First-principles data

According to HISS, the complex formed by an O dopant on a N site and an Al dopant on a Si site in beta-silicon nitride (P63/m) (on the N site with 3 Si neighbours at a mean 1.73 Å, net spin 0 μB at charge 0 and 1 μB at charge -1) (remark: one charge is never the lowest (negative U); such values missed their lab check) has a lattice relaxation energy in charge state 0, starting from the relaxed structure of charge state -1 of 3.57 eV. According to HSE06 hybrid DFT, the complex formed by the Cu interstitial and a C dopant on an O site in α-quartz silica (P3221) (net spin 1 μB at charge 0 and 0 μB at charge -1, in a metastable form at charge 0) (remark: such values missed their lab check) has a lattice relaxation energy in charge state 0, starting from the relaxed structure of charge state -1 of 1.35 eV and a lattice relaxation energy in charge state -1, starting from the relaxed structure of charge state 0 of 1.24 eV.